Computed values

Task: estimate the DFT-r2SCAN result for Pd3PtIn in P-1.
Answer: Fermi-level DOS including spin-orbit effects 0.50 per eV per atom

Task: estimate the r2SCAN+rVV10 result for Sr2Pt3AgBi4 in #115.
Answer: Fermi-level DOS including spin-orbit effects 0.33 per eV per atom

Task: estimate the r2SCAN+rVV10 result for NpHTeI in #160.
Answer: Fermi-level DOS including spin-orbit effects 0.48 per eV per atom

Q: What does r2SCAN+rVV10 give for SrEuBi4 in #38?
A: The Fermi-level DOS including spin-orbit effects is 0.42 per eV per atom.

Q: What does DFT-r2SCAN give for La2Pt15Au2 in #166?
A: The Fermi-level DOS including spin-orbit effects is 0.73 per eV per atom.

Task: estimate the r2SCAN+rVV10 result for Sr3SnN in #65.
Answer: Fermi-level DOS including spin-orbit effects 0.08 per eV per atom

Task: estimate the DFT-r2SCAN result for Pt2CuZn8 in Immm.
Answer: Fermi-level DOS including spin-orbit effects 0.25 per eV per atom and cohesive energy including spin-orbit coupling 2.65 eV per atom

Q: What does DFT-r2SCAN give for RhPt3Zn in #63?
A: The Fermi-level DOS including spin-orbit effects is 0.83 per eV per atom and the cohesive energy including spin-orbit coupling is 4.69 eV per atom.

Q: What does DFT-r2SCAN give for Ni2RuPt in #123?
A: The Fermi-level DOS including spin-orbit effects is 0.77 per eV per atom and the cohesive energy including spin-orbit coupling is 5.07 eV per atom.

Q: What does DFT-r2SCAN give for La2Pt3Zn5 in #72?
A: The Fermi-level DOS including spin-orbit effects is 0.44 per eV per atom and the cohesive energy including spin-orbit coupling is 3.81 eV per atom.

Task: estimate the DFT-r2SCAN result for Ni3Pt in #25.
Answer: Fermi-level DOS including spin-orbit effects 1.24 per eV per atom and cohesive energy including spin-orbit coupling 4.72 eV per atom

Q: What does DFT-r2SCAN give for Y4Ir3Pd in #123?
A: The Fermi-level DOS including spin-orbit effects is 0.47 per eV per atom.